Calculated properties

According to BEEF-vdW, HfTi2N3 (P-1) has an average DOS within approximately ±0.4 eV of the Fermi level of 0.432 states/eV per atom.
According to PET-OMAD-S (machine-learned potential), Pt2CuIn4 (R-3m) has a formation energy per atom of -0.31 eV per atom.
At the HSE06 hybrid DFT level, TlCuHfS3 (Cmcm) shows a calculated largest spacing between adjacent energy levels near the Fermi level of 1.781 eV and a calculated HOMO-LUMO gap of 1.781 eV.
At the r2SCAN meta-GGA level, the (001) surface of V8AlGe2 (C2/m) (5.6 Å film) shows an average DOS within approximately ±0.2 eV of the Fermi level of 1.133 states/eV per atom.
At the r2SCAN+D3(BJ) level, NbSn2PtTe8 (P2/m) shows a formation energy per atom of -0.25 eV per atom.
At the SOGGA level, InSnI3(110) surface (C2/m) (12.9 Å thick layer) shows a valence band maximum below the vacuum level of 5.48 eV.
According to GGA-PBEsol, KGeVCl6(11-20) surface (P312) (6.5 Å thick layer) has a magnetic moment per atom of 0.22 μ_B/atom.
According to r2SCAN meta-GGA, Hf4IrAu(110) surface (P4/mmm) (6.8 Å thick layer) has a workfunction of 3.90 eV.